| crystal | space group | system | theory | remark | electron-capture cross section of the 0 charge state at 300 K, direct multiphonon process [cm²] |
|---|---|---|---|---|---|
| 3C-SiC | F-43m | Rh on Si's site, net spin 1 μB at charge 0 and 2 μB at charge -1 | DD-r2SCAN + one-dimensional multiphonon theory with HSE06 coupling | such values missed their lab check badly, and real capture can be far faster | 1.5e-14 |